r2SCAN on HSE06 geometries run on ferroelectric orthorhombic HfO₂, H interstitial defect next to Sc substituting for Hf (Hᵢ–Sc_Hf), charge -1, spin 1/2, about C1 symmetry, nucleus: Hf with 7 O at 2.05 to 2.30 Å and 1 H at 2.32 Å, 2.32 Å from the atom with the most spin (remark: hardly checked against measurements for such a metal; this charge is never the stable one; the electron may be partly the host's own; the orbital term is left out, and may be large; the isotropic part lacks core polarization) finished: isotropic component of the ¹⁷⁷Hf hyperfine tensor = -16.8 MHz, ¹⁷⁷Hf dipolar HFC A_dip (A∥ = A_iso + 2A_dip) = 2.46 MHz